Simulation summary

According to r2SCAN meta-GGA, an O atom (bonded to 2 In and 1 Ga; 3.20 Å from the defect) at an O vacancy (charge 0; the missing O was bonded to 3 In; nearest metals In at 1.8 Å, In at 1.9 Å, In at 2.3 Å, Ga at 3.2 Å and Zn at 3.6 Å) in low-density a-InGaZnO4 (ρ = 4.75 g/cm³) (remark: such values missed their lab check; a learned potential made the glass) has a ¹⁷O quadrupole coupling constant (C_Q) of 4.43 MHz and a quadrupolar asymmetry parameter ηQ of 0.81.